Calculated properties

Ca2AuCu (space group Amm2, #38) / HSE06 / DOS near E_F (about ±0.2 eV) 0.436 states/eV per atom / mean Fermi speed 6.180 10⁵ m/s